N2NbTi (No. 123) (-0.5% axial strain in the [110] direction) was studied in rev-vdW-DF2, where its near-Fermi-level density of states (DOS, window half-width ≈ 0.2 eV) equals 0.458 states/eV per atom, its mean Fermi speed equals 7.934 10⁵ m/s, its E(ε) − E(0) equals 0.540 meV per atom and its tension-positive uniaxial stress equals -3.210 GPa.
F6HgPb (No. 123) (lattice fixed to that of HgGeF6) was studied in PBE+D3(BJ), where its near-Fermi-level density of states (DOS, window half-width ≈ 0.2 eV) equals 0.112 states/eV per atom.
Within SCAN, Sb (No. 229) is found to have a near-Fermi-level density of states (DOS, window half-width ≈ 0.2 eV) of 0.581 states/eV per atom and a mean Fermi speed of 14.95 10⁵ m/s.
Within RPBE, Al2Ge2S5 (No. 164) (remark: doubtful) is found to have a near-Fermi-level density of states (DOS, window half-width ≈ 0.2 eV) of 0.032 states/eV per atom.
Within GGA-PBEsol, CuSbSr (No. 194) is found to have a near-Fermi-level density of states (DOS, window half-width ≈ 0.2 eV) of 0.087 states/eV per atom.
hexagonal MoP (+2.4% isotropic strain within the (0001) plane) was studied in r²SCAN, where its near-Fermi-level density of states (DOS, window half-width ≈ 0.2 eV) equals 0.442 states/eV per atom, its mean Fermi speed equals 5.627 10⁵ m/s, its E(ε) − E(0) equals 19.57 meV per atom and its mean biaxial stress (tension positive) equals 8.884 GPa.
MoSi2Ti (No. 25) (under biaxial strain of +1.5% in the (001) plane, other dimensions fixed) was studied in r²SCAN, where its near-Fermi-level density of states (DOS, window half-width ≈ 0.2 eV) equals 0.424 states/eV per atom, its mean Fermi speed equals 5.703 10⁵ m/s, its E(ε) − E(0) equals 8.329 meV per atom and its mean biaxial stress (tension positive) equals 6.300 GPa.
Pb2TiRuO6 (Pmm2) (on the lattice of Ba2TiRuO6) was studied in LDA, where its near-Fermi-level density of states (DOS, window half-width ≈ 0.2 eV) equals 0.407 states/eV per atom.
B1 NSc (-2% isotropic strain within the (001) plane) was studied in GGA-PBE, where its near-Fermi-level density of states (DOS, window half-width ≈ 0.2 eV) equals 0.027 states/eV per atom, its E(ε) − E(0) equals 13.54 meV per atom and its mean biaxial stress (tension positive) equals -9.908 GPa.
Within GGA-PBEsol, BaAl4 (I4/mmm) is found to have a near-Fermi-level density of states (DOS, window half-width ≈ 0.2 eV) of 0.272 states/eV per atom.
Within PW91, B2 MnNi (No. 221) (-4.5% axial strain in the [111] direction) is found to have a near-Fermi-level density of states (DOS, window half-width ≈ 0.2 eV) of 0.789 states/eV per atom, a mean Fermi speed of 3.339 10⁵ m/s, a DOS spin polarization near EF of -61.75 % and a maximum site-projected spin moment of 3.327 μB.
TaTi (No. 65) (lattice fixed to that of TiMo) was studied in r²SCAN, where its near-Fermi-level density of states (DOS, window half-width ≈ 0.2 eV) equals 1.424 states/eV per atom and its mean Fermi speed equals 4.062 10⁵ m/s.
Nb4Se3 (No. 166) was studied in GGA-PBE, where its near-Fermi-level density of states (DOS, window half-width ≈ 0.2 eV) equals 0.836 states/eV per atom.
Ag2CoSb (No. 225) (lattice fixed to that of Ag2CoAl) was studied in GGA-PBE, where its near-Fermi-level density of states (DOS, window half-width ≈ 0.2 eV) equals 1.038 states/eV per atom, its mean Fermi speed equals 2.596 10⁵ m/s and its DOS spin polarization near EF equals -66.17 %.
Fe3In (No. 221) was studied in GGA-PBE, where its near-Fermi-level density of states (DOS, window half-width ≈ 0.2 eV) equals 0.520 states/eV per atom, its mean Fermi speed equals 2.947 10⁵ m/s, its DOS spin polarization near EF equals -56.81 %, its arithmetic mean of the Voigt and Reuss shear moduli equals 56.57 GPa, its Young's modulus E in the Hill approximation equals 150.6 GPa and its C11 equals 177.1 GPa.
NiPdSn2 (No. 26) was studied in r²SCAN, where its near-Fermi-level density of states (DOS, window half-width ≈ 0.2 eV) equals 0.276 states/eV per atom.
Within LDA, Al3CuIrMo3 (No. 156) (+2% isotropic strain within the (0001) plane) is found to have a near-Fermi-level density of states (DOS, window half-width ≈ 0.2 eV) of 0.549 states/eV per atom.
Within GGA-PBEsol, ordered AgBiS1.5Te1.5 (No. 8) is found to have a near-Fermi-level density of states (DOS, window half-width ≈ 0.2 eV) of 0.269 states/eV per atom.
Within GGA-PBE, AlCu2Pt (No. 10) is found to have a near-Fermi-level density of states (DOS, window half-width ≈ 0.2 eV) of 0.350 states/eV per atom and a mean Fermi speed of 6.413 10⁵ m/s.
Within AM05, ordered W0.5Mo0.5 (No. 65) (under uniaxial strain of +1.6% in the [001] direction, other dimensions fixed) is found to have a near-Fermi-level density of states (DOS, window half-width ≈ 0.2 eV) of 0.541 states/eV per atom, a mean Fermi speed of 7.774 10⁵ m/s and a tension-positive uniaxial stress of 7.560 GPa.
AlBNP (No. 25) was studied in GGA-PBEsol, where its near-Fermi-level density of states (DOS, window half-width ≈ 0.2 eV) equals 0.168 states/eV per atom and its mean Fermi speed equals 8.371 10⁵ m/s.
Within RPBE, NbO6RuSr2 (No. 12) (-0.8% isotropic strain within the (001) plane) is found to have a near-Fermi-level density of states (DOS, window half-width ≈ 0.2 eV) of 0.327 states/eV per atom, a DOS spin polarization near EF of -82.01 % and a maximum site-projected spin moment of 0.719 μB.
Within AM05, AlB2-type LuB2 (P6/mmm) (-1% biaxial strain in the (0001) plane) is found to have a near-Fermi-level density of states (DOS, window half-width ≈ 0.2 eV) of 0.301 states/eV per atom and a mean Fermi speed of 6.884 10⁵ m/s.
Ge3Sn4 (No. 12) (2 GPa) was studied in GGA-PBE (remark: doubtful), where its near-Fermi-level density of states (DOS, window half-width ≈ 0.2 eV) equals 0.458 states/eV per atom.
As2PbPt (No. 160) (4 GPa) was studied in LDA (VWN), where its near-Fermi-level density of states (DOS, window half-width ≈ 0.2 eV) equals 0.455 states/eV per atom and its mean Fermi speed equals 5.945 10⁵ m/s.
Within r2SCAN+rVV10, NbS2 (No. 194) is found to have a near-Fermi-level density of states (DOS, window half-width ≈ 0.2 eV) of 0.862 states/eV per atom.
Within r²SCAN, CdPbSe3Sn (No. 107) (4 GPa) is found to have a near-Fermi-level density of states (DOS, window half-width ≈ 0.2 eV) of 0.058 states/eV per atom.
B2 CuPd was studied in LDA (remark: doubtful), where its near-Fermi-level density of states (DOS, window half-width ≈ 0.2 eV) equals 0.652 states/eV per atom.
Within GFN1-xTB (tight binding), NbS4W (No. 8) (-1.5% axial strain in the [010] direction) is found to have a near-Fermi-level density of states (DOS, window half-width ≈ 0.2 eV) of 0.677 states/eV per atom, an E(ε) − E(0) of 1.451 meV per atom and a tension-positive uniaxial stress of -2.287 GPa.
α′-Ag3In (No. 221) (+1% isotropic strain within the (110) plane) was studied in revTPSS, where its near-Fermi-level density of states (DOS, window half-width ≈ 0.2 eV) equals 0.287 states/eV per atom, its mean Fermi speed equals 12.40 10⁵ m/s, its E(ε) − E(0) equals 1.940 meV per atom and its mean biaxial stress (tension positive) equals 1.850 GPa.
Within GGA-PBE, CoCu3 (No. 65) is found to have a near-Fermi-level density of states (DOS, window half-width ≈ 0.2 eV) of 0.643 states/eV per atom, a mean Fermi speed of 4.130 10⁵ m/s, a DOS spin polarization near EF of -46.50 % and a maximum site-projected spin moment of 1.501 μB.
Within GGA-PBEsol, CuPtInPb (F-43m) (on the lattice of LiPtInPb) is found to have a near-Fermi-level density of states (DOS, window half-width ≈ 0.2 eV) of 0.534 states/eV per atom and a mean Fermi speed of 7.673 10⁵ m/s.